First-principles data

SrCaAu2Ga2 [P-3m1], -3% uniaxial strain along [0001] by DFT-PBEsol -> cell volume per atom 22.0 A^3/atom